Compound, Case, Theory, Remark, Result
gas-phase dissociation HfMe(OMe) → HfMe + OCH3, -, ωB97M-V//ωB97X-D3(BJ), not checked against measurements, bond dissociation energy (BDE) at 0 K 5.11 eV
reaction Rh(Me-amd)(CO)2(g) → Rh(s) + CH3NCCH2(g) + HCN(g) + 2 CO(g) + 3/2 H2(g), "Me-amd: N,N'-dimethylacetamidinate", rev-vdW-DF2, "this method missed its lab check, putting depositions too far uphill", electronic energy of reaction 4.66 eV; Gibbs free energy of reaction at 200 °C and 1 bar partial pressure of each gas 1.04 eV; Gibbs free energy of reaction at 300 °C and 1 bar partial pressure of each gas 0.40 eV; Gibbs free energy of reaction at 400 °C and 1 bar partial pressure of each gas -0.23 eV
"conversion of SiCH3* + H* to CH4* + Si* over IrSi(011) with Si termination (b the shortest axis, c the longest)", -, harmonic transition-state theory on rev-vdW-DF2, this method missed its lab check on barriers, "base-10 logarithm of the per-site forward rate constant in s⁻¹ at 200 °C and unit coverages -6.4; base-10 logarithm of the per-site forward rate constant in s⁻¹ at 300 °C and unit coverages -3.1; base-10 logarithm of the per-site forward rate constant in s⁻¹ at 400 °C and unit coverages -0.7; lg(k_rev/s⁻¹) at 300 °C, site-normalised, unit coverages -1.9"
neutral Nb atom interacting with a neutral Au atom in vacuum, "lowest-energy state found, with respect to the isolated atoms", scalar-relativistic ωB97M-V, not checked against measurements, interatomic potential at 0.8 Å 693.8 eV; interatomic potential at 0.9 Å 416.8 eV; interatomic potential at 1 Å 255.0 eV; interatomic potential at 1.1 Å 158.8 eV; interatomic potential at 1.2 Å 100.2 eV; interatomic potential at 1.3 Å 63.68 eV
Cl_ad on free-standing ML 2H-MoSe2, -, HSE, not checked against measurements, formation energy of the neutral defect relative to gas-phase Cl2 0.59 eV
a-SiO2 slab with 4.1 surface OH per nm², "(cyclopentadienyl)indium adsorbed on a full inhibitor layer of (dimethylamino)trimethylsilane (bound by SiMe3(NMe2) + H* → SiC3H9* + C2H7N; 2.8 per nm²), less one molecule per cell,, 1.45 nm² supercell", r2SCAN+rVV10, one patch of a glass that a learned potential made; the slab has a lower form, "closest In···O contact, In of the molecule to O of the surface 3.32 Å; In height of the precursor above the pristine layer's top heavy atom 0.5 Å; net Bader charge of the adsorbed molecule 0.03 e"
the reaction Me-amd* → CH3NC(CH3)NCH2* + H* on Al/Ni-terminated NiAl(110), "Me-amd: N,N'-dimethylacetamidinate", r2SCAN+rVV10//rev-vdW-DF2, not checked against measurements, energy of reaction with all species adsorbed separately 0.05 eV
a parallel bilayer of H-MoTe2 in AbA BcB stacking, "at +2% biaxial strain, sites lettered from the bottom, anions in capitals", optB86b-vdW, not checked against measurements; sensitive to the choice of valence shells, interlayer distance between facing atomic planes 3.389 Å